AlCu [R-3m], (10-10) surface, 6.4 Å film; revPBE; density of states within about 0.2 eV of the Fermi level: 0.315 states/eV per atom
TiTaAl6 [C2/m]; PBE; density of states within about 0.2 eV of the Fermi level: 0.312 states/eV per atom
Cu1 Th2, slab model of the (101) surface, about 9 Å thick, with Zn for the outermost Cu; PBEsol; density of states within about 0.2 eV of the Fermi level: 1.349 states/eV per atom
Ta, slab model of the (110) surface, about 14 Å thick; PBE; density of states within about 0.2 eV of the Fermi level: 1.272 states/eV per atom
Al4 Ti1(110) surface [C2/m, #12], 9.0 Å film; WC; density of states within about 0.2 eV of the Fermi level: 0.672 states/eV per atom
Mo4Ag [Fmmm]; LDA; density of states within about 0.2 eV of the Fermi level: 0.636 states/eV per atom
In2 Ni3 Sb2(001) surface [C2/m, #12], 15.4 Å film; WC; density of states within about 0.2 eV of the Fermi level: 0.581 states/eV per atom
Ge1 Si1 W1(100) surface [I4mm, #107], 9.9 Å film; r2SCAN; density of states within about 0.2 eV of the Fermi level: 0.552 states/eV per atom
B2 CeTe(110) surface, 10.6 Å film; r2SCAN+D3(BJ); density of states within about 0.2 eV of the Fermi level: 1.143 states/eV per atom; spin polarisation near the Fermi level: 79.53 %; largest spin moment on one atom: 1.447 μB
Ag2CuSn [Pm], (010) surface, 20.6 Å film; PBEsol; density of states within about 0.2 eV of the Fermi level: 0.291 states/eV per atom
Nb1 Si4 W1(100) surface [C2/m, #12], 12.0 Å film; r2SCAN; density of states within about 0.2 eV of the Fermi level: 0.457 states/eV per atom
Ti2NbAl3 [P-3m1]; PBEsol; density of states within about 0.2 eV of the Fermi level: 0.647 states/eV per atom; shear modulus (Hill average): 54.78 GPa; Young's modulus (Hill average): 143.1 GPa; elastic constant C11: 211.2 GPa; elastic constant C12: 121.0 GPa; elastic constant C13: 38.55 GPa